[r2SCAN+rVV10 on rescaled PBEsol geometries] Ru (No. 194), (1 1 -2 11)-oriented surface, unreconstructed (0001) vicinal (remark: not checked against measurements): WF = 4.67 eV
[r2SCAN] SiC (No. 186), (0001) 1SSF(4,2), 6H polytype, Zhdanov notation read towards the Si face, 2% biaxial compressive strain in the plane (remark: not checked against measurements): fault energy per unit area = 2.5 mJ/m²
[CCSD(T)//PBE0-D3(BJ)] the gas-phase reaction SiF(CH3)3 → SiF(CH2)(CH3) + CH4 (remark: the same calculation in ωB97M-V missed its lab check on main-group barriers): Eyring activation enthalpy at 298 K (single step) = 373.3 kJ/mol
[HSE06 ΔSCF on r2SCAN geometries] InGaZnO₄ (No. 10), Mg_Zn–Va_Ga center, Ga and Zn ordered in rows, charge -3, atom: Mg with 5 O at 1.96 to 2.06 Å, part of the defect (remark: such values missed their lab check, which had only other elements; the frozen core may make Mg's shifts 10 to 20% too large): Mg 2p core-level binding energy shift relative to substitutional Mg on the Zn site in charge state 0 = -1.43 eV
[r2SCAN] Σ41 (443)[1-10] symmetric tilt grain boundary in bcc W (remark: not checked against measurements): ideal work of separation = 5.00 J m⁻²
[r2SCAN+rVV10] Hf₀.₅Zr₀.₅O₂, tetragonal, S.G. P42/nmc, cation sites 6.25% Sc and 3.12% W, fully relaxed Zr₁₅Hf₁₄Sc₂WO₆₄ supercell, one special quasi-random structure (remark: this method missed its lab check): one third of the trace of the static dielectric tensor at fixed strain = 52.4, ε_min^S (static, smallest principal value) = 18.8, intermediate principal static κ at fixed strain = 64.7, greatest principal value of the static relative permittivity tensor at zero strain change = 73.7
[r2SCAN with a full core hole] a-InZnO (In:Zn = 1:3), O atom (neighbours Zn at 1.95 Å (which has 4 O), Zn at 2.13 Å (4 O), In at 2.18 Å (5 O), In at 2.30 Å (6 O); 2.21 Å from the defect) at an O vacancy (charge +2; the missing O was bonded to 1 In and 4 Zn; nearest metals Zn at 2.0 Å, Zn at 2.0 Å, In at 2.3 Å, Zn at 2.8 Å and Zn at 2.9 Å), 1 eV broadening, energies calibrated against the measured ZnO peak (remark: such values missed their lab check; a learned potential made the glass): rising-edge energy at 0.25 Mb in the O K-edge absorption spectrum = 531.65 eV, normalized first moment of the O K-edge XAS spectrum over 528–548 eV = 538.21 eV, energy position of peak 1 of 3 in the O K-edge X-ray absorption near-edge structure = 533.7 eV, O K-edge photoabsorption peak location (no. 2 of 3) = 535.8 eV, O K-edge absorption peak energy (3rd of 3 peaks) = 546.5 eV
[r2SCAN] S substituting for Al at the coincidence interface of Al3Sc(111) with Si-terminated 3C-SiC(111), substituting for Al 3.6 Å from the interface plane, one solute atom per 1.16 nm², matched at 4:13 surface cells, rotated by 13.9°, SiC strained by 4.1% and 4.1% (remark: not checked against measurements; an idealized interface, with no sites tried inside the SiC): E_seg relative to a substitutional site in bulk Al₃Sc (negative if bound) = -0.40 eV